formula	symmetry	system	theory	remark	result
S diffusion along the coincidence interface of Cu(111) with C-terminated 3C-SiC(-1-1-1)	-	matched at 13:9 surface cells, rotated by 13.9°, SiC strained by -1.4% and -1.4%	RPBE	the same calculation in r2SCAN missed its lab check; an idealized interface	ΔE_sub of S relative to the most stable S state there 0.00 eV; energy of the S_Cu–V_Cu pair relative to the most stable S state there 0.37 eV
vapor-phase exchange reaction of Ir(CH2CHCH2)(CO)3 with SiH3N(CH3)2 yielding Ir(N(CH3)2)(CO)3 and SiH3CH2CHCH2	-	-	ωB97M-V//ωB97X-D3(BJ)	-	Eckart tunneling correction factor for the highest transition state at 100 °C 1; Eckart tunneling correction factor for the highest transition state at 200 °C 1; Eckart tunneling correction factor for the highest transition state at 300 °C 1; Eckart tunneling correction factor for the highest transition state at 400 °C 1
elementary step Cu(CF2C(O)CHC(CF3)O)* -> Cu* + CF2C(O)CHC(CF3)O* over Al/Cu-terminated η2-CuAl(001), axis setting b < c < a	-	-	rev-vdW-DF2	this method missed its lab check; DFT didn't follow the whole path	ETS − EIS, with the adsorbed reactant as initial state 0.54 eV
β-Ga2O3	No. 12	Li replacing Ga, charge -1, spin 1/2, on the Ga site with 4 O at a mean 1.84 Å, about Cs symmetry, nucleus: Ga with 6 O at 1.93 to 2.10 Å, 2.01 Å from the atom with the most spin, mean of 2 alike	HSE	the isotropic part lacks core polarization	⁶⁹Ga principal hyperfine coupling constant (smallest in magnitude) -66.5 MHz; gallium-69 hyperfine parameter along the principal axis of second-strongest coupling -66.7 MHz; ⁶⁹Ga A-tensor eigenvalue of largest magnitude -69.3 MHz
hydroxylated monoclinic HfO2(-111) slab carrying 2.3 bridging and 2.3 terminal OH groups per square nanometer	-	band of the torsion of CH3 bonded to C (mixed with the skeletal bend at Ga bonded to two C and two O; one mode per cell) at the reacting site after the step O-H* + GaEt3 → O-GaEt2* + C2H6, 1.3 nm² per periodic cell	r2SCAN+rVV10	such values missed their lab check in r2SCAN+rVV10; the product may have lower forms	harmonic vibrational frequency 313 cm^-1
H-terminated Ge(001)-(2×1) except at the reaction site	-	reaction P(SiH3)3(g) → P(SiH3)2* + SiH3* (dissociative adsorption) at the two atoms of one dimer (bare Ge and bare Ge), in-plane supercell area 2.56 nm²	r2SCAN+rVV10	-	transition-state interatomic distance of the P–Ge bond made in the reaction 2.34 Å; transition-state interatomic distance of the Si–Ge bond made in the reaction 2.76 Å; TS bond length of the P–Si bond that is cleaved 2.47 Å; lower limit of the transition-state imaginary frequency 179 cm^-1
wurtzite AlN	-	Zn-Zn pair (Zn_Al–Zn_Al), charge 0, spin 1, about Cs symmetry, nucleus: Zn with 4 N at 1.94 to 2.30 Å, part of the defect, 1.98 Å from the atom with the most spin	DD-PBE0 on HSE06 geometries	sensitive to the k-mesh; the isotropic part lacks core polarization	a_iso(⁶⁷Zn) -28.7 MHz; axial hyperfine parameter b(⁶⁷Zn) (where A∥ = a + 2b) 3.90 MHz
a shorted capacitor of polar (Pca21) Hf0.5Zr0.5O2 (111) between Rh(111) electrodes	-	6 cation planes thick, ordered alloy, fcc Rh strained to fit the film, abrupt single-domain model, polarization counted from cubic fluorite, with 1/2 N added for each outermost cation at its top interface, at the top electrode	RPBE on r2SCAN+rVV10 geometries	the same calculation in r2SCAN+rVV10 missed its lab check; includes any change in the interface's bonding	ΔφBn on switching P from pointing toward the electrode to pointing away from it 0.29 eV
a-SrTiO3	-	reaction Sr-O + H2 → Sr-H + H-O of one molecule with one Sr-O bond, for one 2.47 Å Sr–O bond giving a low product, where the attacked Sr has 8 O nearest neighbours and the leaving O has 1 Ti and 2 Sr at 102° and 117° to the bond	r2SCAN on r2SCAN+rVV10 geometries	the same calculation in r2SCAN+rVV10 missed its lab check on reaction energies; a learned potential made the glass; other bonds change too; the search is unsure in glasses with a metal; reducing the cations instead may be far more favourable; the attacked bond doesn't fully break	ΔE_rxn (vs. free molecule + empty glass, negative = favourable) 0.21 eV
gas-phase oxidative addition Ir(C2H4)Cp + CH4 → IrH(C2H4)(CH3)Cp	-	-	ωB97M-V//ωB97X-D3(BJ)	-	Eckart tunneling correction factor for the highest transition state at 100 °C 1; Eckart tunneling correction factor for the highest transition state at 200 °C 1; Eckart tunneling correction factor for the highest transition state at 300 °C 1; Eckart tunneling correction factor for the highest transition state at 400 °C 1
Re_4 cluster supported on a MoTe2 monolayer	-	most favorable lying-down configuration	r2SCAN+rVV10	the flat form isn't level	minimum Re–Re distance within the cluster 2.25 Å; distance to the nearest surface Te atom 2.54 Å; cluster net charge from Bader analysis 0.35 e; cluster net spin magnetic moment from Hirshfeld analysis 0.0 μ_B; E_adh (vs. isolated cluster at its as-adsorbed geometry, positive if bound) 3.93 eV
In-Ga-Zn oxide (amorphous, 2:1:3 metal atomic ratio)	-	Zn atom (bonded to 4 O; 3.65 Å from the defect) at interstitial H (charge -1; as H on metal; nearest metals Zn at 1.7 Å, Ga at 1.8 Å, In at 2.6 Å, Ga at 3.0 Å and Zn at 3.0 Å)	HSE06 on r2SCAN geometries	such values missed their lab check; a learned potential made the glass; usually not the lowest form at this charge	⁶⁷Zn quadrupolar coupling constant C_Q 12.4 MHz
orthorhombic Ni2Si	No. 62	Sb replacing Si	r²SCAN	-	q_Bader(Sb) 0.34 e; Sb site moment, m(Sb) 0 μ_B; V_rel 10.3 Å³; nearest Sb–Ni separation 2.43 Å; nearest Sb–Si separation 3.15 Å
amorphous GeSe2	-	reaction Ge-Se + HF → Ge-F + H-Se of one molecule with one Ge-Se bond, at one 2.37 Å bond picked as typical, with the attacked Ge bonded to 4 Se, and the leaving Se to 2 Ge at an angle of 98° to the bond	r2SCAN on r2SCAN+rVV10 geometries	barely checked against measurements; a learned potential made the glass; probably about 0.2 eV too low, to judge by coupled cluster on molecules; the highest of 2 saddles	saddle-point energy (isolated molecule + pristine glass taken as zero) 1.09 eV; barrier to reaction from the molecule's energetically most favourable state beside the bond 1.41 eV
4H-SiC	P63mc	As on Si's site next to Cl on C's site, on the hexagonal site of Si and the quasi-cubic site of C, net spin 0 μB at charge +2 and 1 μB at charge +1, in a metastable form at charge +1	r²SCAN	such values missed their lab check	spectral width of the emission at T = 0 K (h⁺ capture, initial q = +1) 0.44 eV
fluorinated α-phase Al2O3(0001) with 15.3 F per square nanometre	-	reaction Al(CH3COO)3* → Al vacancy + Al(CH3COO)3(g) at a top Al atom (originally bonded to 3 O and 3 F), 1.37 nm² slab cell	ωB97M-V//r2SCAN+rVV10	not checked against measurements	desorption energy of the volatile etch product 3.26 eV